Relaxed structures from a DFT study of interstitial As at the 30° Shockley partial in Si (Fd-3m)

They can include metastable forms and reference structures, such as a clean host or a free molecule. Learned potentials proposed many of the starting structures, and made any amorphous part.

The defect in the perfect supercell (AsSi576, charge -1), relaxed in r2SCAN:
577
Lattice="20.0042 -18.8602 0 20.0042 18.8602 0 0 0 15.3993" pbc="T T T"
Si 20.005 -16.501 0
Si 22.228 -15.713 0
Si 15.557 -13.362 0.001
Si 22.229 -13.357 -0.001
Si 17.779 -12.576 0
Si 11.114 -10.214 0
Si 17.779 -10.219 0
Si 13.336 -9.429 0
Si 20.001 -9.434 -0.001
Si 13.333 -7.072 -0.001
Si 19.989 -7.077 0.001
Si 26.604 -7.066 0.024
Si 8.893 -6.282 -0.001
Si 15.554 -6.287 -0.001
Si 22.206 -6.288 0.004
Si 8.891 -3.924 0
Si 15.556 -3.93 -0.001
Si 22.219 -3.931 0.001
Si 28.865 -3.899 0.014
Si 35.566 -3.924 0.008
Si 4.448 -3.136 0.001
Si 11.113 -3.139 -0.001
Si 17.779 -3.149 -0.001
Si 24.441 -3.143 0
Si 4.449 -0.779 0
Si 11.114 -0.781 -0.001
Si 17.783 -0.794 0
Si 24.445 -0.785 0
Si 37.786 -0.784 -0.001
Si 31.092 -0.746 0.021
Si 0 0.003 0
Si 6.671 0.01 0
Si 13.336 0.003 -0.001
Si 20.004 -0.003 0
Si 26.666 0.006 0.002
Si 33.331 -0.005 0
Si 6.673 2.368 -0.001
Si 13.338 2.361 -0.001
Si 20.006 2.354 0
Si 26.669 2.363 0.002
Si 33.337 2.354 0
Si 15.568 3.127 0.002
Si 22.228 3.143 0.001
Si 35.559 3.141 0.001
Si 28.889 3.157 0.006
Si 15.574 5.478 0.007
Si 22.231 5.5 0.001
Si 28.892 5.511 0.003
Si 17.792 6.278 0.004
Si 24.452 6.29 0.001
Si 31.117 6.289 0.001
Si 17.796 8.636 0.007
Si 24.455 8.647 0.001
Si 11.144 8.686 0.001
Si 20.017 9.427 0.004
Si 26.675 9.436 0.001
Si 20.031 11.784 0.011
Si 26.677 11.793 0
Si 15.689 12.588 0.045
Si 22.246 12.576 0.005
Si 22.231 14.934 0.002
Si 17.785 15.72 0.002
Si 28.792 -6.248 0.062
Si 31.08 -3.089 0.051
Si 13.42 9.334 0.092
Si 13.569 11.681 0.21
Si 18.891 -15.718 1.925
Si 18.892 -13.361 1.925
Si 25.566 -13.351 1.923
Si 14.446 -12.574 1.926
Si 21.114 -12.574 1.925
Si 14.445 -10.217 1.925
Si 21.113 -10.217 1.925
Si 27.786 -10.204 1.919
Si 10.004 -9.427 1.924
Si 16.667 -9.432 1.925
Si 23.334 -9.429 1.924
Si 10.003 -7.069 1.923
Si 16.661 -7.075 1.925
Si 23.302 -7.072 1.938
Si 30.002 -7.071 1.91
Si 12.222 -6.284 1.923
Si 18.882 -6.293 1.925
Si 25.512 -6.283 1.943
Si 32.229 -6.277 1.92
Si 5.559 -3.923 1.925
Si 12.223 -3.927 1.924
Si 18.89 -3.937 1.923
Si 25.545 -3.925 1.931
Si 32.228 -3.92 1.93
Si 7.781 -3.137 1.925
Si 14.444 -3.143 1.923
Si 21.11 -3.146 1.925
Si 27.764 -3.125 1.938
Si 34.453 -3.145 1.932
Si 1.113 -0.783 1.926
Si 7.781 -0.779 1.924
Si 14.446 -0.786 1.923
Si 21.114 -0.789 1.924
Si 27.771 -0.77 1.934
Si 34.448 -0.787 1.926
Si 3.335 0.005 1.925
Si 10.003 0.007 1.924
Si 16.672 -0.01 1.924
Si 23.335 0 1.925
Si 29.989 0.029 1.942
Si 36.672 -0.003 1.926
Si 16.676 2.344 1.928
Si 3.337 2.362 1.924
Si 10.004 2.364 1.923
Si 23.339 2.357 1.925
Si 29.997 2.379 1.937
Si 36.672 2.355 1.926
Si 12.227 3.149 1.924
Si 18.896 3.138 1.926
Si 25.56 3.147 1.927
Si 32.226 3.144 1.927
Si 5.56 3.151 1.924
Si 12.23 5.507 1.923
Si 18.901 5.495 1.929
Si 25.563 5.504 1.925
Si 32.228 5.501 1.926
Si 7.785 6.297 1.921
Si 21.122 6.285 1.927
Si 27.783 6.295 1.927
Si 21.126 8.643 1.929
Si 27.786 8.651 1.925
Si 10.01 9.433 1.923
Si 16.698 9.412 1.943
Si 23.346 9.433 1.927
Si 23.352 11.791 1.93
Si 25.57 12.581 1.926
Si 18.898 14.928 1.93
Si 21.119 15.719 1.927
Si 14.477 6.22 1.957
Si 14.502 8.554 1.994
Si 16.739 11.775 1.97
Si 18.944 12.569 1.951
Si 22.227 -15.715 3.85
Si 22.229 -13.357 3.849
Si 24.452 -12.569 3.848
Si 11.113 -10.214 3.85
Si 17.778 -10.219 3.85
Si 24.451 -10.211 3.848
Si 13.334 -9.43 3.849
Si 19.999 -9.433 3.85
Si 26.675 -9.425 3.847
Si 13.328 -7.073 3.848
Si 26.67 -7.067 3.843
Si 8.898 -6.281 3.849
Si 15.546 -6.288 3.846
Si 28.902 -6.283 3.846
Si 8.892 -3.924 3.849
Si 15.553 -3.931 3.848
Si 17.778 -3.154 3.846
Si 11.113 -3.139 3.849
Si 11.113 -0.782 3.849
Si 17.783 -0.801 3.845
Si 6.67 0.007 3.85
Si 13.336 0.001 3.849
Si 20.002 -0.005 3.847
Si 6.671 2.365 3.849
Si 13.339 2.358 3.85
Si 20.008 2.351 3.848
Si 22.228 3.143 3.848
Si 8.894 3.152 3.849
Si 8.895 5.51 3.848
Si 22.234 5.499 3.849
Si 11.12 6.292 3.85
Si 24.454 6.291 3.849
Si 24.459 8.648 3.849
Si 26.677 9.44 3.848
Si 26.683 11.796 3.848
Si 20.004 -16.503 3.85
Si 15.557 -13.362 3.85
Si 17.779 -12.576 3.85
Si 19.985 -7.077 3.855
Si 22.202 -6.288 3.859
Si 22.218 -3.93 3.852
Si 28.891 -3.925 3.85
Si 35.564 -3.934 3.857
Si 4.449 -3.137 3.851
Si 24.439 -3.141 3.855
Si 31.117 -3.148 3.862
Si 4.448 -0.78 3.85
Si 24.443 -0.783 3.853
Si 31.112 -0.786 3.852
Si 37.784 -0.789 3.851
Si -0.001 0 3.851
Si 26.664 0.009 3.858
Si 33.337 -0.003 3.853
Si 26.668 2.365 3.854
Si 33.337 2.355 3.852
Si 15.572 3.112 3.862
Si 35.56 3.141 3.851
Si 28.888 3.159 3.859
Si 15.581 5.459 3.875
Si 28.891 5.513 3.854
Si 17.794 6.276 3.857
Si 31.117 6.289 3.85
Si 17.804 8.636 3.865
Si 11.12 8.65 3.851
Si 13.35 9.42 3.856
Si 20.024 9.427 3.86
Si 13.335 11.785 3.855
Si 20.039 11.785 3.872
Si 15.566 12.567 3.857
Si 22.252 12.576 3.86
Si 22.233 14.934 3.853
Si 17.782 15.713 3.854
Si 18.891 -15.719 5.775
Si 18.892 -13.361 5.775
Si 25.564 -13.353 5.774
Si 14.445 -12.575 5.775
Si 21.115 -12.574 5.774
Si 14.444 -10.218 5.774
Si 21.114 -10.217 5.773
Si 27.788 -10.208 5.774
Si 10.004 -9.426 5.775
Si 16.664 -9.433 5.774
Si 23.336 -9.429 5.773
Si 10.003 -7.069 5.775
Si 16.649 -7.076 5.772
Si 23.332 -7.072 5.771
Si 30.011 -7.065 5.779
Si 12.223 -6.285 5.775
Si 18.865 -6.291 5.769
Si 25.559 -6.287 5.771
Si 32.245 -6.302 5.803
Si 5.561 -3.923 5.776
Si 12.222 -3.928 5.774
Si 18.884 -3.935 5.773
Si 25.558 -3.928 5.775
Si 32.225 -3.941 5.788
Si 34.448 -3.152 5.783
Si 7.782 -3.137 5.775
Si 14.444 -3.145 5.774
Si 21.104 -3.144 5.773
Si 27.784 -3.145 5.781
Si 1.112 -0.785 5.776
Si 7.782 -0.779 5.775
Si 14.447 -0.789 5.774
Si 21.109 -0.787 5.773
Si 27.78 -0.786 5.776
Si 34.448 -0.792 5.778
Si 3.334 0.004 5.775
Si 10.004 0.006 5.774
Si 16.678 -0.028 5.773
Si 23.329 0.004 5.773
Si 30.004 0 5.778
Si 36.671 -0.004 5.777
Si 16.687 2.318 5.772
Si 3.336 2.361 5.775
Si 10.005 2.364 5.774
Si 23.336 2.36 5.774
Si 30.002 2.361 5.776
Si 36.672 2.354 5.776
Si 5.558 3.149 5.774
Si 12.229 3.146 5.775
Si 18.9 3.132 5.774
Si 32.226 3.143 5.776
Si 25.556 3.153 5.775
Si 12.23 5.504 5.776
Si 18.909 5.489 5.775
Si 25.561 5.509 5.775
Si 32.227 5.5 5.775
Si 7.784 6.294 5.774
Si 14.457 6.281 5.777
Si 21.128 6.281 5.775
Si 27.78 6.305 5.773
Si 14.451 8.645 5.785
Si 21.138 8.639 5.776
Si 27.784 8.658 5.774
Si 10.009 9.437 5.778
Si 16.677 9.427 5.779
Si 23.355 9.432 5.776
Si 16.67 11.786 5.789
Si 23.368 11.79 5.776
Si 18.899 12.57 5.779
Si 25.581 12.581 5.775
Si 18.896 14.928 5.779
Si 21.118 15.717 5.777
Si 20.004 -16.504 7.7
Si 22.226 -15.716 7.7
Si 15.556 -13.362 7.7
Si 22.228 -13.358 7.699
Si 17.778 -12.577 7.699
Si 24.451 -12.57 7.7
Si 11.114 -10.213 7.7
Si 17.776 -10.22 7.698
Si 24.449 -10.212 7.698
Si 13.335 -9.429 7.7
Si 19.997 -9.434 7.696
Si 26.673 -9.425 7.701
Si 13.331 -7.072 7.701
Si 19.974 -7.077 7.686
Si 26.668 -7.067 7.698
Si 8.896 -6.282 7.702
Si 15.55 -6.288 7.7
Si 22.185 -6.287 7.675
Si 28.902 -6.29 7.713
Si 8.892 -3.924 7.7
Si 15.554 -3.931 7.7
Si 22.215 -3.93 7.694
Si 28.895 -3.93 7.709
Si 35.562 -3.94 7.707
Si 17.778 -3.153 7.701
Si 31.124 -3.152 7.72
Si 4.448 -3.137 7.7
Si 11.113 -3.14 7.7
Si 24.437 -3.139 7.693
Si 4.447 -0.78 7.7
Si 11.113 -0.783 7.7
Si 17.784 -0.8 7.702
Si 24.44 -0.782 7.694
Si 31.112 -0.789 7.703
Si 37.783 -0.791 7.703
Si 6.67 0.007 7.7
Si 13.336 0 7.699
Si 20.003 -0.005 7.7
Si 26.661 0.009 7.693
Si 33.336 -0.004 7.703
Si 6.671 2.364 7.7
Si 13.339 2.356 7.699
Si 20.008 2.352 7.701
Si 26.667 2.366 7.696
Si 33.337 2.355 7.701
Si 15.574 3.106 7.684
Si 22.229 3.142 7.701
Si 35.56 3.14 7.701
Si 8.894 3.152 7.7
Si 28.884 3.168 7.687
Si 8.896 5.51 7.701
Si 15.585 5.451 7.672
Si 22.234 5.499 7.702
Si 28.89 5.519 7.693
Si 11.12 6.295 7.701
Si 17.795 6.275 7.694
Si 24.454 6.291 7.702
Si 31.117 6.29 7.699
Si 17.806 8.634 7.692
Si 24.459 8.647 7.702
Si 11.123 8.653 7.704
Si 13.345 9.442 7.701
Si 20.024 9.425 7.694
Si 26.678 9.438 7.702
Si 20.04 11.784 7.685
Si 26.681 11.794 7.703
Si 15.544 12.562 7.709
Si 22.252 12.576 7.692
Si 22.232 14.934 7.7
Si 17.779 15.711 7.703
Si 20.001 18.859 7.701
Si 13.304 11.807 7.78
Si 14.501 8.538 9.542
Si 18.89 -15.719 9.625
Si 18.89 -13.362 9.624
Si 25.564 -13.354 9.625
Si 14.446 -12.573 9.624
Si 21.112 -12.576 9.623
Si 14.446 -10.216 9.624
Si 21.11 -10.219 9.621
Si 27.784 -10.207 9.629
Si 10.004 -9.427 9.626
Si 16.668 -9.432 9.624
Si 23.329 -9.43 9.62
Si 30.008 -9.424 9.626
Si 10.004 -7.07 9.626
Si 16.662 -7.074 9.623
Si 23.274 -7.073 9.594
Si 12.223 -6.284 9.626
Si 18.884 -6.292 9.622
Si 25.471 -6.28 9.571
Si 5.559 -3.923 9.626
Si 12.223 -3.927 9.625
Si 18.889 -3.937 9.624
Si 25.542 -3.924 9.615
Si 7.781 -3.138 9.625
Si 14.445 -3.143 9.625
Si 21.109 -3.146 9.622
Si 27.766 -3.13 9.62
Si 34.445 -3.145 9.624
Si 1.112 -0.785 9.626
Si 7.78 -0.78 9.625
Si 14.447 -0.786 9.625
Si 21.114 -0.789 9.624
Si 27.769 -0.772 9.615
Si 34.447 -0.788 9.63
Si 3.334 0.003 9.625
Si 10.003 0.005 9.625
Si 16.672 -0.01 9.624
Si 23.335 0 9.623
Si 36.67 -0.003 9.628
Si 29.979 0.05 9.593
Si 16.676 2.345 9.622
Si 3.335 2.361 9.625
Si 10.004 2.363 9.625
Si 23.339 2.357 9.625
Si 29.991 2.393 9.607
Si 36.672 2.355 9.626
Si 5.558 3.149 9.625
Si 12.226 3.148 9.625
Si 18.896 3.138 9.624
Si 25.56 3.147 9.624
Si 32.225 3.146 9.624
Si 12.231 5.505 9.626
Si 18.901 5.495 9.624
Si 25.563 5.504 9.626
Si 32.228 5.503 9.624
Si 14.48 6.21 9.588
Si 7.782 6.296 9.627
Si 21.122 6.285 9.625
Si 27.784 6.294 9.625
Si 21.126 8.643 9.624
Si 27.786 8.65 9.626
Si 16.692 9.41 9.61
Si 23.346 9.433 9.625
Si 16.736 11.774 9.584
Si 23.35 11.79 9.624
Si 18.941 12.566 9.604
Si 25.569 12.58 9.626
Si 18.895 14.926 9.626
Si 21.116 15.717 9.626
Si 29.978 -7.069 9.666
Si 32.219 -3.908 9.672
Si 32.196 -6.262 9.817
Si 13.626 11.603 11.407
Si 22.225 -15.717 11.55
Si 15.558 -13.359 11.55
Si 22.224 -13.361 11.549
Si 17.78 -12.574 11.549
Si 24.445 -12.573 11.549
Si 17.779 -10.217 11.549
Si 24.443 -10.218 11.547
Si 13.336 -9.43 11.55
Si 20.001 -9.433 11.549
Si 26.659 -9.427 11.549
Si 13.334 -7.072 11.55
Si 19.991 -7.076 11.548
Si 26.522 -7.076 11.487
Si 15.554 -6.288 11.549
Si 22.209 -6.288 11.545
Si 28.694 -6.274 11.478
Si 15.556 -3.93 11.549
Si 22.218 -3.93 11.547
Si 28.873 -3.916 11.541
Si 35.562 -3.934 11.546
Si 11.113 -3.139 11.55
Si 17.779 -3.149 11.549
Si 24.44 -3.143 11.547
Si 31.078 -3.032 11.537
Si 11.114 -0.781 11.55
Si 17.783 -0.794 11.549
Si 24.445 -0.785 11.548
Si 31.074 -0.699 11.516
Si 6.67 0.009 11.55
Si 13.336 0.003 11.55
Si 20.004 -0.004 11.549
Si 26.666 0.006 11.548
Si 33.326 0.003 11.549
Si 6.673 2.367 11.55
Si 20.007 2.354 11.549
Si 26.669 2.363 11.549
Si 15.567 3.129 11.548
Si 22.228 3.143 11.55
Si 35.56 3.145 11.55
Si 8.896 3.157 11.55
Si 28.89 3.154 11.549
Si 15.573 5.481 11.545
Si 17.791 6.279 11.548
Si 17.793 8.637 11.546
Si 11.145 8.681 11.545
Si 13.435 9.283 11.459
Si 20.015 9.427 11.549
Si 20.025 11.785 11.547
Si 15.713 12.577 11.524
Si 22.241 12.575 11.549
Si 20.003 -16.504 11.55
Si 11.114 -10.215 11.55
Si 8.893 -6.282 11.55
Si 8.891 -3.924 11.55
Si 4.447 -3.137 11.55
Si 4.448 -0.78 11.55
Si 37.785 -0.789 11.552
Si -0.002 -0.001 11.551
Si 13.338 2.361 11.55
Si 33.338 2.358 11.551
Si 8.902 5.517 11.552
Si 22.231 5.5 11.55
Si 28.893 5.509 11.55
Si 11.124 6.317 11.552
Si 24.452 6.29 11.55
Si 31.117 6.288 11.55
Si 24.455 8.647 11.55
Si 26.676 9.436 11.55
Si 26.677 11.793 11.55
Si 22.23 14.934 11.551
Si 17.78 15.713 11.554
Si 31.434 -5.735 12.628
Si 18.889 -15.719 13.475
Si 18.891 -13.362 13.474
Si 25.569 -13.347 13.473
Si 14.446 -12.574 13.475
Si 21.113 -12.575 13.474
Si 14.446 -10.217 13.475
Si 21.113 -10.218 13.474
Si 27.817 -10.182 13.469
Si 10.004 -9.427 13.475
Si 16.668 -9.432 13.474
Si 23.334 -9.429 13.473
Si 30.046 -9.332 13.471
Si 10.003 -7.07 13.475
Si 16.663 -7.074 13.474
Si 23.311 -7.071 13.477
Si 29.663 -6.983 13.452
Si 12.224 -6.285 13.474
Si 18.883 -6.291 13.474
Si 25.524 -6.286 13.471
Si 5.559 -3.923 13.475
Si 12.224 -3.927 13.474
Si 18.889 -3.934 13.474
Si 25.547 -3.928 13.473
Si 32.151 -3.742 13.496
Si 34.434 -3.169 13.477
Si 7.78 -3.137 13.475
Si 14.446 -3.143 13.474
Si 21.11 -3.146 13.474
Si 27.768 -3.135 13.469
Si 1.114 -0.783 13.475
Si 7.781 -0.779 13.474
Si 14.447 -0.786 13.474
Si 21.114 -0.788 13.474
Si 27.774 -0.778 13.475
Si 34.439 -0.804 13.473
Si 3.336 0.006 13.475
Si 10.003 0.008 13.474
Si 16.673 -0.009 13.474
Si 23.335 0 13.474
Si 29.991 0.025 13.478
Si 36.663 -0.005 13.474
Si 16.676 2.345 13.474
Si 3.337 2.363 13.474
Si 10.006 2.366 13.474
Si 23.338 2.358 13.475
Si 29.997 2.374 13.48
Si 36.67 2.353 13.475
Si 18.897 3.139 13.475
Si 25.559 3.148 13.475
Si 32.225 3.145 13.476
Si 5.56 3.155 13.474
Si 12.228 3.155 13.474
Si 12.234 5.514 13.475
Si 18.899 5.496 13.475
Si 25.562 5.505 13.475
Si 32.228 5.501 13.475
Si 7.784 6.315 13.471
Si 14.472 6.265 13.479
Si 21.121 6.285 13.475
Si 27.783 6.294 13.475
Si 14.471 8.615 13.483
Si 21.124 8.643 13.476
Si 27.785 8.65 13.475
Si 16.686 9.413 13.478
Si 23.345 9.432 13.475
As 12.657 11.37 13.518
Si 16.722 11.771 13.489
Si 23.349 11.79 13.476
Si 18.93 12.569 13.483
Si 25.568 12.579 13.475
Si 18.897 14.928 13.478
Si 21.118 15.719 13.476
Si 24.451 -12.567 15.398
Si 24.452 -10.21 15.398
Si 26.674 -9.422 15.391
Si 8.896 3.16 15.397
Si 8.901 5.52 15.393
Si 11.124 6.319 15.396
